According to r²SCAN+rVV10, a gain peak (mostly the antisymmetric deformation of CH3 bonded to Si; the higher in wavenumber of 2 such) in the infrared difference spectrum (after less before, reacting groups only, field normal to the surface, 20 cm-1 line width) of the step O-H* + SiMe3(NMe2) → O-SiMe3* + HNMe2 on alpha-cristobalite SiO<sub>2</sub> (101) surface carrying 4.9 × 10¹⁴ single silanols/cm² (A<sub>cell</sub> = 1.6 nm²) (remark: not checked against measurements; the product may have lower forms) has an infrared intensity gained (per cell, as that of one line of the same height) of 5.8 km/mol.